Computed values

* ScAsO4 (P2/c): r2SCAN magnetic moment 0.00 μB/atom
* CuHfF2 (I4/mmm): r2SCAN formation energy -2.28 eV/atom
* PmUSn3 (Pmma): r2SCAN volume 27.7 Å³/atom
* ZrTe (I4_1md): r2SCAN formation energy -1.03 eV/atom
* WNa4O5 (P-1): r2SCAN shear modulus 48 GPa, Young's modulus 116 GPa
* (3 2 1) As2Te3 surface (Ia-3): r2SCAN+D4 surface energy 0.34 J/m2
* ZrO(CO3) (Pnma): r2SCAN+rVV10 volume 13.1 Å³/atom
* HgReCl6 (R-3): HSE06 calculated band gap 1.83 eV
* CuSiO3 (Pmma): r2SCAN+U+rVV10 bulk modulus 64 GPa
* Mn5ZrO8 (C2221): r2SCAN magnetic moment 0.00 μB/atom
* VTe3 (Cmcm): r2SCAN+DMFT at 600 K with a fixed double counting, paramagnetic paramagnet's gap by DMFT 0.0 eV, mass enhancement by DMFT 1.23, electronic heat capacity coefficient γ by DMFT, per formula unit 6.2 mJ/(mol K²), largest instantaneous local moment along one axis by DMFT 1.90 μB, paramagnet's largest lasting local moment along one axis by DMFT 0.26 μB
* Tc2TiMn3O9 (Cc): r2SCAN+U formation energy -2.17 eV/atom
* Nb2Fe3Al (P63/mmc), (20-21) surface: r2SCAN surface energy 2.57 J/m2
* (10-10) BiFe3 surface (P6_3/mmc): r2SCAN surface energy 0.65 J/m2
* HfSe2S (P2_1/m): r2SCAN+rVV10 density 6.86 g/cm³, energy above competing phases -6 meV/atom, cohesive energy 5.06 eV/atom
* BePt2Si (Pmn2_1): r2SCAN bulk modulus 180 GPa